Calculated properties

Q: What does r2SCAN ΔSCF on r2SCAN+rVV10 geometries give for a surface O atom (bonded to 2 Al; 4.9 Å below the adsorbate-free surface's top heavy atom) beside reacted Hf(NEtMe)4 (turned into C12H33HfN4 (with H from the slab, on O)) on a-Al<sub>2</sub>O<sub>3</sub> (7.2 OH/nm²) (surface coverage 0.45 nm⁻²) (remark: its lab check passed, but had no case like this; one small patch, and a learned potential made the glass; the surface is metastable, as it has a lower form; other products may be lower)?
A: The O 1s BE (vs. E<sub>vac</sub> of the adsorbate-free surface, one-point calibration to experiment) is 534.59 eV, the ΔE<sub>B</sub>(O 1s) relative to the substrate line is -1.45 eV, the O 1s XPS shift due to initial-state effects, measured from the substrate's own peak is -1.33 eV and the final-state (screening) contribution to the O 1s binding energy shift from the substrate line is -0.12 eV.